Simulation summary

With rev-vdW-DF2, we obtain for the dissociation of adsorbed RhCl(CO)<sub>2</sub> into adsorbed Rh(CO)<sub>2</sub> and Cl on Si-precovered Rh(211) (3.7 Si atoms per nm²) (A = 1.07 nm²) (remark: this method missed its lab check on clean surfaces' barriers; no saddle, as the path falls straight to the products; the top lies below the separated reactants or products) a highest energy on the proposed pathway, relative to the vapor-phase reactant of -4.50 eV.
With r²SCAN on r²SCAN+rVV10 geometries, we obtain for an N atom (in F2N; bonded to 2 F, and to Ge of the surface) of reacted NF3 (split into F2N (on Ge) and F (on Ge)) on Ge(100)-(2×1), with one H on each dimer atom (coverage 0.78 per nm²) (remark: other products may be lower) a ground-state Bader charge of N of 0.18 e.
With binary-encounter-Bethe (BEB) theory on G0W0 levels//ωB97X-D3(BJ), we obtain for gaseous MgH(NHMe) (name: hydrido(methylamido)magnesium) (remark: not checked against measurements) a total electron ionization cross section at 70 eV of 9.51 Å², a total electron ionization cross section at 100 eV of 8.97 Å², a total electron ionization cross section at 200 eV of 6.84 Å², a total electron ionization cross section at 500 eV of 3.89 Å² and a total electron ionization cross section at 1000 eV of 2.33 Å².
With DFT-LDA, we obtain for a bilayer of H-WSeTe (Se-W-Te from the bottom) on H-WSeTe (Te-W-Se from the bottom) in AbA AbA stacking (site order: bottom to top, uppercase = anion) (remark: not checked against measurements) an E − E(AbA BcB) of 83.83 meV per unit cell and a vdW gap d<sub>vdW</sub> (atomic plane to atomic plane) of 3.778 angstrom.
Calculations on an O atom (bonded to 2 O, and to Ti of the surface) of intact adsorbed O3 on (111)-oriented TiN with one NH on every N site of the next growth layer (surface coverage 1.08 nm⁻²) with r²SCAN ΔSCF on r²SCAN+rVV10 geometries (remark: not checked against measurements; an idealized termination; at best metastable, as a reacted form is lower; a bond of the surface opens) yield a core-level O 1s binding-energy shift (relative to O bonded to 2 O in gaseous O3, after adding the adsorbate-free surface's work function) of -10.80 eV, an initial-state part of the O 1s shift (relative to O bonded to 2 O in gaseous O3, after adding the adsorbate-free surface's work function) of -6.23 eV and a final-state (screening) part of the O 1s shift (relative to O bonded to 2 O in gaseous O3, after adding the adsorbate-free surface's work function) of -4.57 eV.
With GGA-PBEsol, we obtain for a cluster of 4 Sb atoms on α-cristobalite SiO<sub>2</sub>(101) terminated by 2.4 OSi(CH3)3 and 2.4 OH groups per square nanometer (lowest-energy structure found, unreacted with the surface) (remark: the same calculation in r2SCAN+rVV10 missed its lab check; an atom lies within the surface; may include a change of the surface itself; includes the cost of raising sunken adatoms to the surface; includes a change of depth between the clusters) an adatom detachment energy (one atom, final state an isolated adatom) of 4.34 eV.
With r2SCAN meta-GGA, we obtain for PtAl2 [Fm-3m] (fluorite-type structure, under a constant hydrostatic tension of 2 GPa, in tension along [100], other stresses relaxed, stress and strain counted from the hydrostatic state) (remark: past the first instability in r2SCAN) a strain perpendicular to both the pulling direction and [010] at 25% axial extension of -8.1 %, a strain perpendicular to both the pulling direction and [010] at 27.5% axial extension of -8.6 %, a strain perpendicular to both the pulling direction and [010] at 30% axial extension of -9.1 %, a strain perpendicular to both the pulling direction and [010] at 32.5% axial extension of -9.6 %, a strain perpendicular to both the pulling direction and [010] at 35% axial extension of -9.8 % and a strain perpendicular to both the pulling direction and [010] at 37.5% axial extension of -10.2 %.
With HSE06 hybrid DFT, we obtain for interstitial hydrogen near the SiO<sub>2</sub>-on-Si<sub>0.75</sub>Ge<sub>0.25</sub>(001) interface, Si<sub>0.75</sub>Ge<sub>0.25</sub> strained to Si (0.9 Å into the amorphous SiO2 from interface 2, bonded to 1 O at charge +1, bonded to 1 Si at charge -1, Fermi level at the VBM of Si0.75Ge0.25, against H2 molecules) (remark: one site in one model; not checked against measurements) a formation energy of the +1 charge state of 0.76 eV.
With LC-ωPBE-D3(BJ)/SMD//B3LYP-D4, we obtain for the aqueous cleavage of the Ge-O bond of Ge(GeH3)(OH)2-OGeH3 (a cluster model of germanium's native oxide) by acid hydrolysis with H3O⁺ (explicit solvation by 3 further H2O, 1 mol dm⁻³ etchant, by an associative mechanism) (remark: this method missed its lab check; probably too high, as the hydronium must stay beside the bond) a complexation free energy at 25 °C (reactant complex minus separated reactants) of 17.5 kJ mol⁻¹, a ΔG at 25 °C from the separated reactants to the first transition state (Ge–O bond formation with hydrogen transfer) of 42.8 kJ mol⁻¹, a Gibbs free energy change for forming the intermediate adduct from the separated reactants at 25 °C of 45.8 kJ mol⁻¹, a ΔG<sub>TS2</sub> (Ge-O breaking + H transfer, T = 25 °C, relative to the free reactants) of 46.8 kJ mol⁻¹ and a ΔG(separated reactants → product complex) at 25 °C of 37.9 kJ mol⁻¹.
Calculations on C on As's site in Ga7AlAs8 [F-43m] (an ordered alloy, on the 16e site with 1 Al + 3 Ga neighbours at a mean 2.45 Å, with the pure elements as reservoirs) with r²SCAN with HSE06 band edges (remark: not checked against measurements) yield an energy of defect formation with the Fermi level at the gap centre of 2.23 eV and a q minimizing the formation energy E<sub>f</sub>(q) at E<sub>F</sub> = E<sub>g</sub>/2 above the VBM of -1 e.
With harmonic transition-state theory on rev-vdW-DF2, we obtain for the reaction Ru(CH2CHCH2)2(cod)* → Ru(CH2CHCH2)(CH2CHCH)(cod)* + H* on Ru(0001) precovered with 10.1 H per nm² (1.59 nm² cell, cod: 1,5-cyclooctadiene) (remark: this method missed its lab check on clean surfaces' barriers; the search may have missed a lower arrangement of the layer; the barrier may be too low, as DFT didn't follow the whole path; may be too fast, as any rise to the separated fragments isn't counted) a base-10 logarithm of the forward reaction rate constant in s⁻¹ at 200 °C of 11.5, a base-10 logarithm of the forward reaction rate constant in s⁻¹ at 300 °C of 11.6 and a base-10 logarithm of the forward reaction rate constant in s⁻¹ at 400 °C of 11.7.
Calculations on a free-standing (111) film of 5 cation layers cut from cubic (fluorite, Fm-3m) CeO2 (with 3 HCl taken up on each face per 51 Å² cell) with r²SCAN+rVV10 (remark: not checked against measurements; sensitive to the arrangement of H; the k-mesh can miss a band edge) yield an E<sub>vac</sub> − E<sub>CBM</sub>(bulk) averaged over both faces of 6.24 eV.